Compound, Space group, System, Functional, Remark, Result
orthorhombic intermetallic Ni5In, Cmmm, -, PBEsol+DMFT, -, max. long-lived d moment (PM state) 0.225 Bohr magnetons; largest instantaneous d-shell moment m_inst 1.019 Bohr magnetons; quasi-particle mass in units of the bare band mass 1.988
AlZr3C2 MAX phase, P6_3/mmc, "Ta dopant on a Zr site (3-fold site), site fraction 1/24", r2SCAN+SOC, -, energy of substitution 0.18 eV
MgZrN2, -, "(001) film, about 11 Å thick ({11-20} on the underlying hexagonal axes)", DFT (r2SCAN), -, theoretical lowest direct band-gap energy E_dir 1.950 eV
rhombohedral rubidium potassium lead iodide RbKPb2I6, R3, "Te dopant on an I site (site 1 of 2), site fraction 1/18", PBEsol+D3(BJ), -, total spin moment per cell 0.986 Bohr magnetons; maximum site-projected spin moment 0.332 Bohr magnetons
tetragonal intermetallic Ga2Al, P4/mmm, "Cd dopant on a Ga site, site fraction 1/36", r2SCAN+rVV10, -, average DOS within approximately ±0.4 eV of the Fermi level 0.357 states/eV per atom
tetragonal intermetallic Sr3Ca4, I4/mmm, -, r2SCAN+rVV10, -, mean atomic volume 47.8 Å^3/atom
trigonal cesium mercury thallium chloride CsHgTlCl6, P312, -, HISS, -, theoretical largest gap near EF 3.843 eV; theoretical highest occupied to lowest unoccupied eigenvalue gap 3.843 eV
Mg3Hg2Se5, I-4m2, "(100) surface, 8.5 Å film", PET-OMAD-S (machine-learned potential), -, γ_surf 0.34 J/m²
monoclinic potassium silver chloride KAgCl3, C2/c, "neutral Ag vacancy, 30-atom simulation cell, with respect to the elemental phases", vdW-DF, doubtful: it includes the strain energy of another functional's geometry, formation energy E_f 2.30 eV
orthorhombic cesium palladium sulfide Cs2PdS2, Immm, "(010) surface, 18.4 Å slab", hybrid DFT (HSE06), -, E_vac − E_CBM 2.66 eV
Ba3FeO4, R-3c, -, hybrid DFT (HSE06), -, theoretical largest gap near EF 3.195 eV; theoretical highest occupied to lowest unoccupied eigenvalue gap 3.195 eV; maximum site-projected spin moment 3.339 Bohr magnetons
orthorhombic vanadium molybdenum nitride VMoN2, Pmm2, -, PET-OMAD-S (machine-learned potential), -, mean atomic volume 9.1 Å^3/atom
orthorhombic Y3GeC, Cmcm, -, DFT (r2SCAN), -, enthalpy of formation -0.71 eV atom⁻¹
tetragonal intermetallic Zr2InGa2, P4/mbm, "Pb dopant on a Ga site, site fraction 1/12", r2SCAN+SOC, -, average DOS within approximately ±0.4 eV of the Fermi level 0.491 states/eV per atom
YRu4P2, P42/mnm, -, vdW-DF2, -, average DOS within approximately ±0.4 eV of the Fermi level 0.768 states/eV per atom
tetragonal Cu2AsO4, I4_1/amd, "neutral Cu antisite on the As site, simulation box of 28 atoms", hybrid DFT (HSE06), -, average DOS within approximately ±0.4 eV of the Fermi level 0.073 states/eV per atom; electron spin polarization in an energy window around EF -99.66 %; total spin moment per cell 8 Bohr magnetons; maximum site-projected spin moment 0.715 Bohr magnetons